First-principles data

r²SCAN+U gives MgMn₂(BO₃)₂ (space group R3̄, #148) a G of 60.3 GPa, a Young's modulus of 158 GPa, a Poisson's ratio ν of 0.31, a D_calc of 3.88 g cm⁻³, a hydrostatic bulk modulus of 131 GPa and a universal anisotropy index (5G_V/GR + KV/KR − 6) of 2.1.
r²SCAN gives Hf₂Zn₂Sn (space group Cmmm, #65) (remark: metallic, and in good metals electrons carry most of the heat) a carrier thermal conductivity at 300 K according to the Wiedemann–Franz law of 22 W m⁻¹ K⁻¹, a B/G of 1.81, a longitudinal sound velocity vL of 4.35 km/s, a shear sound velocity of 2.45 km/s, an average elastic wave velocity vm of 2.73 km/s, a Debye temperature θD of 308 K and a lower limit of lattice thermal conductivity of 0.74 W m⁻¹ K⁻¹.